DFT results

A Zr vacancy (V_{Zr}) in monoclinic zirconium oxide in P2_1/c (charge -1, spin 1/2, about C1 symmetry, nucleus: Zr with 7 O at 1.92 to 2.75 Å, 2.75 Å from the atom with the most spin) was studied in HSE06 hybrid DFT (remark: the state is in doubt), where its quadrupole coupling eQVzz/h of ⁹¹Zr equals -65.6 MHz, its field-gradient asymmetry η equals 0.79, its net spin on the atom (in its Voronoi cell) equals -0.004 electrons, its net s spin on the atom (in its PAW sphere) equals -0.001 electrons and its net d spin on the atom (in its PAW sphere) equals -0.002 electrons.